Simulation summary

Formula; Symmetry; Theory; Remark; E_f [eV per atom]
Sr₂Pd₂SbAs; C2/m; DFT-PBEsol; -; -0.9
Cd2Zn3S3Te2; R3m; DFT (r2SCAN); -; -0.7
La₂HfZn₃In₆; C2/m; DFT-PBEsol; -; -0.3
MoCu₃; P6₃/mmc; DFT-PBEsol; -; 0.3
In₂MnMgF₆; Fm3̄m; hybrid DFT (HSE06); -; -2.6
Ti2LiAl3; Cmmm; DFT (r2SCAN); -; -0.3
KCdI₂Br; P4/mmm; SCAN+rVV10; -; -1.3
HfTi₂Pt₄As₄; I4̄2m; DFT (LDA); doubtful: it includes the strain energy of another functional's geometry; -0.7
Ag₂Pd₃Sn₂; R3m; WC; -; -0.3
In₃AsSb₂; Pmm2; DFT (r2SCAN); -; -0.3
Al₅N₄As; I4̄m2; DFT-PBEsol; -; -1.0
NbS₂Br₂; P1̄; rVV10; -; -1.1
RbSr₂O₆I; R3̄; r2SCAN+D4; -; -1.9
Hf₂Nb₂CN₃; Cmmm; r2SCAN+SOC; -; -1.4
TiZrMoSi6; P2; DFT-PBEsol; -; -0.6
VNi₂Si₂; P4/mbm; DFT (r2SCAN); -; -0.4
BaSr₂CaO₄; P4/mmm; SevenNet-0 (machine-learned potential); -; -2.7
VNb₃C₂P₂; P3m1; DFT-PBEsol; -; -0.9
In2Ga3BN6; Pmm2; PET-MAD-S 1.6 (machine-learned potential); -; -0.3
AlGa₃PAsSb₂; Pm; SevenNet-0 (machine-learned potential); -; -0.3
In₂BN₂P; Imm2; DFT-PBEsol; -; -0.2
MgSi; Pnma; MS-PBEl; doubtful: it includes the strain energy of another functional's geometry; 0.0
WMo₂S₅Te; P3m1; DFT-PBEsol; doubtful: it includes the strain energy of another functional's geometry; -0.8
NaCdClBr₂; P2₁/m; WC; -; -1.4
MgHgSe2; Cm; r2SCAN+rVV10; doubtful: it includes the strain energy of another functional's geometry; -0.8
AgCuBi; I4mm; optB86b-vdW; -; 0.2
Sr3CaAu4Sb4; Fmm2; DFT (r2SCAN); -; -0.9
BiGaO₃; Cm; DFT-PBEsol; -; -1.6
Pb₄ZnS₅; I4̄m2; DFT (r2SCAN); -; -0.5
Mg₅SSe₄; Immm; PBEsol+D3(BJ); doubtful: it includes the strain energy of another functional's geometry; -1.4
Sn₃As₂S₆; P3̄; hybrid DFT (HSE06); -; -0.2
Ca₄NPTe; Cmcm; r2SCAN+rVV10; -; -1.5